DFT results

Task: estimate the r2SCAN+rVV10 result for cotunnite (lead dichloride) [Pnma].
Answer: average self-force constant of Pb 55 N/m and average self-force constant of Cl 49 N/m

Task: estimate the DFT-r2SCAN result for LiSbF6 (lithium hexafluoroantimonate(V)) [R-3].
Answer: average self-force constant of Li 44 N/m, average self-force constant of Sb 826 N/m and average self-force constant of F 164 N/m

Q: What does DFT-r2SCAN give for BaGe(AsO4)2 [C2/m]?
A: The average self-force constant of Ba is 79 N/m, the average self-force constant of Ge is 427 N/m, the average self-force constant of As is 789 N/m and the average self-force constant of O is 283 N/m.

Task: estimate the DFT-r2SCAN result for MgPtSi [Pnma].
Answer: average self-force constant of Mg 70 N/m, average self-force constant of Pt 130 N/m and average self-force constant of Si 165 N/m

Task: estimate the DFT-r2SCAN result for Ca7SnN6 [Ibam].
Answer: average self-force constant of Ca 122 N/m, average self-force constant of Sn 365 N/m and average self-force constant of N 144 N/m

Task: estimate the r2SCAN+U result for BaMnAlF7 [C2/c].
Answer: average self-force constant of Ba 94 N/m, average self-force constant of Mn 151 N/m, average self-force constant of Al 401 N/m and average self-force constant of F 126 N/m

Task: estimate the DFT-r2SCAN result for Fe2P-type dinickel phosphide.
Answer: average self-force constant of Ni 127 N/m and average self-force constant of P 202 N/m

Task: estimate the DFT-r2SCAN result for Sr4Bi6O19 [I23].
Answer: average self-force constant of Sr 77 N/m, average self-force constant of Bi 464 N/m and average self-force constant of O 171 N/m

Task: estimate the DFT-r2SCAN result for bodieite (Bi2(SO4)(TeO3)2).
Answer: average self-force constant of Bi 183 N/m, average self-force constant of Te 468 N/m, average self-force constant of S 1157 N/m and average self-force constant of O 253 N/m

Q: What does r2SCAN+U give for BiMnSbO6 [P-31c]?
A: The average self-force constant of Bi is 130 N/m, the average self-force constant of Mn is 465 N/m, the average self-force constant of Sb is 574 N/m and the average self-force constant of O is 214 N/m.

Task: estimate the DFT-r2SCAN result for BaAg2SnS4 [I222].
Answer: average self-force constant of Ag 58 N/m, average self-force constant of Ba 51 N/m, average self-force constant of Sn 233 N/m and average self-force constant of S 110 N/m

Q: What does r2SCAN+U give for Fe2Sn(PO4)3 [R-3c] (remark: Force constants that were fitted to randomly displaced supercells do give a clearly imaginary mode, which these waves may have missed)?
A: The average self-force constant of Fe is 266 N/m, the average self-force constant of Sn is 148 N/m, the average self-force constant of P is 966 N/m and the average self-force constant of O is 334 N/m.